Q: What does DFT (r2SCAN) give for SrMg9Zn3 (#12)?
A: The nearest neighbours (Mg–Zn) is 2.81 Å, the nearest neighbours (Zn–Zn) is 2.81 Å and the nearest neighbours (Sr–Mg) is 3.53 Å.

Q: What does hybrid DFT (HSE06) give for LiAuF6 (#148)?
A: The calculated band gap is 4.28 eV.

Task: estimate the DFT (r2SCAN) result for Ca6Au5As (#71).
Answer: mean Bader charge (Ca) 1.40 e, mean Bader charge (Au) -1.33 e and mean Bader charge (As) -1.75 e

Task: estimate the DFT (r2SCAN) result for La10Ga3Sb3 (P-62m).
Answer: mean Bader charge (La) 1.10 e, mean Bader charge (Ga) -1.83 e and mean Bader charge (Sb) -1.84 e

Task: estimate the DFT (r2SCAN) result for Ru2Al9 (#14).
Answer: mean Bader charge (Ru) -5.45 e and mean Bader charge (Al) 1.21 e

Q: What does hybrid DFT (HSE06) give for V3SCl7 (#8)?
A: The sizes of the largest moments within atomic spheres (V) is 1.72 μB.

Q: What does DFT (r2SCAN) give for Al2C (#194)?
A: The formation energy is -0.07 eV/atom.

Q: What does DFT (r2SCAN) give for Ca8CuN2 (#12)?
A: The permittivity at 633 nm (ε1) is -1.2 and the permittivity at 633 nm (ε2) is 5.0.